DFT results

| formula | symmetry | method | remark | ΔE_mix vs. I4/m PdCu4 and I4/m PdAu4 [meV/atom] |
|---|---|---|---|---|
| Au1 Cu3 Pd1 | Cm | r²SCAN | doubtful | -16.92 |